{"compound": "bilayer of a-Al2O3 on top of a-SiO2", "system": "O atom (bonded to 3 Al at 1.71 to 1.87 Å; 1.8 Å from the defect's centre; 1.5 Å into the amorphous Al2O3 from the interface) at an O vacancy with added 2 H (charge 0; 2.2 Å into the amorphous Al2O3 from the interface) in a stack", "method": "r²SCAN ΔSCF on HSE06 geometries", "remark": "atoms' shifts narrowly missed their lab check; one small model of the interface", "core-level O 1s binding-energy shift (relative to the same atom without the defect) [eV]": 0.22}
{"compound": "HCl on η2-CuAl(001) with mixed Al/Cu termination (cell axes ordered b < c < a)", "method": "detailed balance with unit sticking on r²SCAN+rVV10//rev-vdW-DF2", "remark": "the same calculation in rev-vdW-DF2 missed its lab check on binding energies", "log10 of the desorption rate constant in s⁻¹ (200 °C)": 10.8, "log10 of the desorption rate constant in s⁻¹ (300 °C)": 11.4, "log10 of the desorption rate constant in s⁻¹ (400 °C)": 11.8}
{"compound": "layered hexagonal (held flat) AlN with Ca on 16.7% of the cation sites and Si on 16.7% of the cation sites", "system": "clamped to the wurtzite phase's (0001) plane at +1% biaxial strain, one quasi-random Al32Ca8Si8N48 cell", "method": "r²SCAN+rVV10", "volume per cation site [Å³]": 20.58, "c/a ratio": 1.434, "mean in-plane stress (positive if tensile) [GPa]": -19.0}
{"compound": "interfacial Ge dangling bond (Si₂Ge back-bonds) at SiO2 on unstrained Si0.25Ge0.75(001)", "system": "0.9 Å into the Si0.25Ge0.75 from interface 1, total charge 0, reaction: Ge-H → bare Ge + H on a nearby anion", "method": "HSE", "remark": "one path at one site in one model; this method missed its lab check", "forward barrier [eV]": 2.11, "reverse barrier [eV]": 0.22, "reaction energy (final less initial state) [eV]": 1.89}
{"compound": "Q³ α-cristobalite SiO2(101) surface (4.9 SiOH nm⁻²)", "system": "band of the O-H stretch of weakly hydrogen-bonded OH bonded to Si (the 2nd highest in wavenumber of 3 such; one mode per cell) at the reacting site after the step Zr-O-H* + HfCl4 → Zr-O-HfCl3* + HCl (earlier: ZrCl4 binds at O-H and loses Cl as HCl, then H2O replaces the grafted group's Cl with OH, releasing HCl (three times)), 1.6 nm² per periodic cell", "method": "r²SCAN+rVV10", "remark": "such values missed their lab check in r2SCAN+rVV10; the product may have lower forms; rough for a hydrogen-bonded group", "anharmonic wavenumber (Morse estimate) [cm-1]": 3491}
{"compound": "Al4AsSb3", "space_group": "P-43m", "system": "substitutional P on the Al site (PAl), ordered alloy", "method": "DD-RSH-CAM", "remark": "spin-orbit coupling matters here, and is left out", "transition level above valence band (+2/+1) [eV]": 0.31, "transition level below conduction band (+2/+1) [eV]": 1.16, "transition level above valence band (+1/0) [eV]": 0.66, "transition level below conduction band (+1/0) [eV]": 0.81}
{"compound": "amorphous gallium zinc oxide with an atomic Ga:Zn ratio of 1:2", "system": "O atom (bonded to 1 Ga and 2 Zn at 1.88 to 1.91 Å), defect-free quenched configuration #5", "method": "LAK on r²SCAN geometries", "remark": "such values missed their lab check; a learned potential made the glass", "quadrupole coupling C_Q of ¹⁷O [MHz]": 4.67}
{"compound": "substitutional Ge on the Si site near the Si3N4 surface covered with SiO2", "system": "0.9 Å from interface 2 in a-SiO2, coordinated by 1 N and 3 O", "method": "HSE", "remark": "one site in one model; a metastable level; this method missed its lab check", "transition level above valence band of amorphous SiO2 (-1/-2) [eV]": 5.42, "transition level below conduction band of amorphous SiO2 (-1/-2) [eV]": 2.05}